{"formula": "Sc₅FeN₆ (scandium iron nitride)", "sg": "#164", "xc": "PET-OMat-S (machine-learned potential)", "C44 [GPa]": 140.9, "Poisson's ratio from the Hill-averaged bulk and shear moduli": 0.206, "speed of sound (longitudinal, polycrystalline) [km/s]": 9.086, "transverse sound velocity v_t of the polycrystalline aggregate [km/s]": 5.529, "Debye temperature from elastic wave velocities [K]": 822.8}
{"formula": "SnSi₃ (tin silicide)", "sg": "#115", "xc": "GFN1-xTB (tight binding)", "C44 [GPa]": 38.20}
{"formula": "V₂SeP", "sg": "#187", "xc": "PET-OMat-S (machine-learned potential)", "C44 [GPa]": 159.0, "Poisson's ratio from the Hill-averaged bulk and shear moduli": 0.225, "speed of sound (longitudinal, polycrystalline) [km/s]": 6.536, "transverse sound velocity v_t of the polycrystalline aggregate [km/s]": 3.893, "Debye temperature from elastic wave velocities [K]": 525.7}
{"formula": "ZrSn₃Se₈ (zirconium tin selenide)", "sg": "#166", "case": "same cell size and shape as ZrSn₃S₈", "xc": "PET-OMAD-S (machine-learned potential)", "C44 [GPa]": 22.55}